First-principles data

We ran rev-vdW-DF2 on atomic O adsorbed on bare NiAl(110) (coverage 1.08 per nm²) and found that its shortest bond from adsorbate O to surface Al is 1.81 Å. When vapor-phase SiH2 insertion into a bond of TaBr5 producing Ta(SiH2Br)Br4 is calculated with CCSD(T)//ωB97X-D3(BJ) (remark: the same calculation in ωB97M-V missed its lab check on transition metals' reaction enthalpies; the bond is only partly broken in the product), the enthalpy of reaction at 298 K is -212.2 kJ/mol. When an O atom (bonded to 3 In and 1 Ga; 2.96 Å from the defect) at an O vacancy holding two H (charge +2; as one H on metal and a hydroxyl; the missing O was bonded to 3 In and 1 Zn; nearest metals Zn at 1.8 Å, In at 2.1 Å, In at 2.4 Å, In at 2.4 Å and Ga at 3.8 Å) in amorphous 2:1:1 indium-gallium-zinc oxide is calculated with HSE06 on r²SCAN geometries (remark: such values missed their lab check; a learned potential made the glass), the ¹⁷O quadrupole coupling constant (C_Q) is -2.45 MHz. When the gas-phase ion-pair formation e⁻ + AsH2(OiPr) → AsH2⁻ + OiPr⁺ (rearranged) + e⁻ is calculated with B2GP-PLYP-D3(BJ)//ωB97X-D3(BJ) (remark: not checked against measurements), the 0 K thermochemical threshold energy is 7.36 eV. We ran CCSD(T)//PBE0-D3(BJ) on the gas-phase reaction CoI(CO)4 → Co(CO)4 + I (remark: a large T1 diagnostic) and found that its bond dissociation enthalpy (BDE) at 298 K is 166.9 kJ/mol. We ran r²SCAN on a defect pair of fluorine on the nitrogen site and fluorine at an interstitial site in GaN (charge +1, atom: F with 2 Ga at 1.85 to 1.91 Å and 1 F at 2.13 Å, part of the defect) and found that its ground-state Bader charge of F is -0.80 e. We ran ωB97M-V//r²SCAN+rVV10 on tricarbonyl(trimethylenemethane)ruthenium adsorbed on amorphous InGaZnO4 surface bearing 6.9 OH groups per nm² (1.16 nm² surface unit cell) (remark: not checked against measurements; one patch of a glass that a learned potential made; the slab has a lower form) and found that its molecular adsorption energy (negative if bound) is -0.80 eV. When the band of the Ge-H stretch of GeH bonded to three Ge (8 modes per cell) on Ge(100)-(2×1), with one H on each dimer atom (1.3 nm² cell) is calculated with PBEsol (remark: not checked against measurements; rough, from few k-points), the IR band intensity per simulation cell (sum over both field directions parallel to the surface) is 300 km/mol. We ran r²SCAN on WNiP [P-62m] and found that its cell parameter a is 5.792 Å and its cell length c is 3.767 Å. We ran B2GP-PLYP-D3(BJ)//ωB97X-D3(BJ) on gaseous Cr(acac)3⁻ (quintet, anion of: tris(acetylacetonato)chromium) (remark: the triplet is spin-contaminated, so the true gap may differ much; a ground state's spin is unsure) and found that its ΔE_elec(triplet − quintet) is 0.17 eV. When the gas-phase reaction Hf(NEtMe)4 → Hf(NHMe)(NEtMe)3 + C2H4 is calculated with PBE0-D3(BJ) (remark: not checked against measurements), the reaction enthalpy at 298 K is 91.9 kJ/mol and the molar reaction entropy Δ_rS_m at 298 K and 1 bar is 168 J/(mol K). When yttrium on the tin site in rutile SnO2 [P42/mnm] (direction-averaged, q = -1, n_def = 1e20 cm⁻³, carrier-phonon scattering not included) is calculated with HSE06 (partly with r²SCAN force constants) + T-matrix and Boltzmann transport (remark: the same calculation in r2SCAN missed its lab check on dopants that give free carriers; the defect's scattering is probably a little low), the κ_lat(200 K) is 65.1 W/(m K), the κ_lat(400 K) is 30.0 W/(m K) and the κ_lat(600 K) is 19.5 W/(m K).